DFT results

KZrPS5 [C2/m]
functional: r2SCAN+rVV10
average QTAIM atomic volume of K: 22.9 Å³
average QTAIM atomic volume of Zr: 12.7 Å³
average QTAIM atomic volume of P: 10.1 Å³
average QTAIM atomic volume of S: 32.4 Å³

NdS3Yb [Cmcm]
functional: DFT (r2SCAN)
average QTAIM atomic volume of Nd: 18.8 Å³
average QTAIM atomic volume of Yb: 14.2 Å³
average QTAIM atomic volume of S: 27.8 Å³

Ag5Mg6Sn [Immm]
functional: DFT (r2SCAN)
average QTAIM atomic volume of Mg: 6.4 Å³
average QTAIM atomic volume of Ag: 30.3 Å³
average QTAIM atomic volume of Sn: 35.9 Å³

FeCo2 [I4/mmm]
functional: DFT (r2SCAN)
average QTAIM atomic volume of Fe: 11.1 Å³
average QTAIM atomic volume of Co: 11.1 Å³

InScZn [Imm2]
functional: DFT (r2SCAN)
average QTAIM atomic volume of Sc: 13.1 Å³
average QTAIM atomic volume of Zn: 20.0 Å³
average QTAIM atomic volume of In: 27.1 Å³

Ag2CoSc6 [Amm2]
functional: DFT (r2SCAN)
average QTAIM atomic volume of Sc: 14.6 Å³
average QTAIM atomic volume of Co: 31.1 Å³
average QTAIM atomic volume of Ag: 34.6 Å³

GePd3 [Pm-3m]
functional: DFT (r2SCAN)
average QTAIM atomic volume of Pd: 15.2 Å³
average QTAIM atomic volume of Ge: 13.5 Å³

La2MnSb4 [P-4m2]
functional: r2SCAN+rVV10
average QTAIM atomic volume of La: 23.4 Å³
average QTAIM atomic volume of Mn: 16.0 Å³
average QTAIM atomic volume of Sb: 35.2 Å³

Br6CsPuSc [P312]
functional: r2SCAN+U
average QTAIM atomic volume of Cs: 40.5 Å³
average QTAIM atomic volume of Sc: 11.2 Å³
average QTAIM atomic volume of Pu: 23.9 Å³
average QTAIM atomic volume of Br: 41.7 Å³

Ag2Ba8Ga [C2/m]
functional: DFT (r2SCAN)
average QTAIM atomic volume of Ba: 41.3 Å³
average QTAIM atomic volume of Ag: 53.6 Å³
average QTAIM atomic volume of Ga: 60.2 Å³

CsO8RhS2 [P-3]
functional: DFT (r2SCAN)
average QTAIM atomic volume of Cs: 36.0 Å³
average QTAIM atomic volume of Rh: 11.8 Å³
average QTAIM atomic volume of S: 3.6 Å³
average QTAIM atomic volume of O: 14.8 Å³

KSbSiS4 [P21/c]
functional: r2SCAN+rVV10
average QTAIM atomic volume of K: 21.8 Å³
average QTAIM atomic volume of Sb: 21.9 Å³
average QTAIM atomic volume of Si: 5.6 Å³
average QTAIM atomic volume of S: 32.3 Å³

Cu5F14Sr2 [C2/c]
functional: r2SCAN+U
average QTAIM atomic volume of Sr: 16.7 Å³
average QTAIM atomic volume of Cu: 9.1 Å³
average QTAIM atomic volume of F: 12.8 Å³

Ca2Rh3 [Cmce]
functional: DFT (r2SCAN)
average QTAIM atomic volume of Ca: 13.9 Å³
average QTAIM atomic volume of Rh: 24.6 Å³

O4RbSbTl2 [Cm]
functional: DFT (r2SCAN)
average QTAIM atomic volume of Rb: 27.1 Å³
average QTAIM atomic volume of Tl: 33.5 Å³
average QTAIM atomic volume of Sb: 13.8 Å³
average QTAIM atomic volume of O: 18.1 Å³

HgCdF5 [C2/c]
functional: DFT (r2SCAN)
average QTAIM atomic volume of Hg: 16.5 Å³
average QTAIM atomic volume of Cd: 14.5 Å³
average QTAIM atomic volume of F: 16.2 Å³